Simulation summary

Mo (Im3̄m), cleavage along a (100) plane decorated with N interstitials, nitrogen sheet concentration 2.52/nm², equivalent to 1 in every 4 primitive planar cells, neutral supercell, split at an interlayer distance of 1.58 Å by r²SCAN+rVV10 on r²SCAN geometries (remark: not checked against measurements; r2SCAN probably overstates the clean faces' magnetism) -> segregation energy per N atom from the bulk to the relaxed fracture surface (negative for an embrittler) -2.78 eV, relative change in relaxed work of separation with respect to the pure crystal -15.0 %, Griffith work of fracture after relaxation (both fracture surfaces together) 6.36 J m-2
MoSi₂ (I4/mmm), cleavage along a (001) plane doped with N at Si sites, C11b, N areal density 2.44 atoms/nm², i.e. 1 per 4 primitive cells of the cleavage plane, no net charge, cleavage between layers separated by 1.33 Å, symmetric Si termination by PBEsol on rescaled r²SCAN geometries (remark: not checked against measurements) -> segregation energy per N atom from the bulk to the relaxed fracture surface (negative for an embrittler) -2.58 eV, relative change in relaxed work of separation with respect to the pure crystal -19.2 %, Griffith work of fracture after relaxation (both fracture surfaces together) 4.26 J m-2